Computed values

Ag₂SiTe₃ (No. 14) by RS-DDH => theoretical max. energy gap near EF 0.803 eV, theoretical energy gap between occupied and unoccupied states 0.803 eV
Al₇As₂P₅ (No. 8) by TASK => theoretical max. energy gap near EF 2.345 eV, theoretical energy gap between occupied and unoccupied states 2.345 eV
ordered Zr₀.₅Ti₀.₅GeTe (No. 99), neutral antisite zirconium on the titanium sublattice (Zr_Ti), 24-atom cell by LC-ωPBE (remark: doubtful) => theoretical max. energy gap near EF 3.286 eV, theoretical energy gap between occupied and unoccupied states 3.286 eV
ordered Sr₀.₈Ca₀.₂S (No. 139) by DSH => theoretical max. energy gap near EF 4.292 eV, theoretical energy gap between occupied and unoccupied states 4.292 eV
cubic perovskite caesium cadmium fluoride (No. 221), substitutional magnesium on the cadmium site (Mg_Cd), 1 in 7 by BEEF-vdW => theoretical max. energy gap near EF 3.987 eV, theoretical energy gap between occupied and unoccupied states 3.987 eV
C₃N₆Y₂ (No. 12) by mBEEF => theoretical max. energy gap near EF 3.185 eV, theoretical energy gap between occupied and unoccupied states 3.185 eV
ordered Ga₀.₇₅Al₀.₂₅P₀.₂₅As₀.₇₅ (No. 7), neutral native gallium interstitial (Gaᵢ), 32-atom cell by HSE06 => theoretical max. energy gap near EF 0.457 eV, theoretical energy gap between occupied and unoccupied states 0.000 eV
C₄CsKN₄Ni (No. 15), neutral potassium vacancy (V_K), 44-atom cell by LDA => theoretical max. energy gap near EF 3.382 eV, theoretical energy gap between occupied and unoccupied states 0.000 eV
alpha-copper diarsenate, substitutional nitrogen on the oxygen site (N_O) (site 1 of 4), 1 in 28 by HSE06 (remark: not the ground state; doubtful) => theoretical max. energy gap near EF 2.231 eV
AsNbO₄ (No. 7), substitutional chlorine on the oxygen site (Cl_O) (site 3 of 4), 1 in 16 by GGA-PBEsol (remark: doubtful) => theoretical max. energy gap near EF 1.956 eV
ordered PbS₀.₈₇₅Se₀.₁₂₅ (No. 65) by HSE06 => theoretical max. energy gap near EF 0.666 eV, theoretical energy gap between occupied and unoccupied states 0.666 eV
AsFeHLiO₅ (No. 2) by HSE06 (remark: not the ground state) => theoretical max. energy gap near EF 3.427 eV, theoretical energy gap between occupied and unoccupied states 3.427 eV, largest atomic spin magnetic moment 4.247 Bohr magnetons